Within r2SCAN, V2RaO6 [C222, No. 21] is found to have a mean Bader basin volume (Ra) of 27.3 Å³, a mean Bader basin volume (V) of 7.8 Å³ and a mean Bader basin volume (O) of 17.6 Å³.